DFT results

Within PBEsol on HSE06 geometries, a Si dangling bond (backed by three O) (charge +1; 1.5 Å into the amorphous SiO2 from the interface; nearest its centre are Si at 0.0 Å, O at 1.6 Å and O at 1.6 Å) in a stack of Si(001) with an overlayer of SiO<sub>2</sub> (model 2) (remark: atoms' shifts narrowly missed their lab check; one small model of the interface) is found to have an initial-state Si 2p binding-energy shift caused by the defect (one atom 3.7 Å from the defect's centre) of 0.45 eV and an initial-state Si 2p binding-energy shift caused by the defect (one atom 3.9 Å from the defect's centre) of 0.20 eV.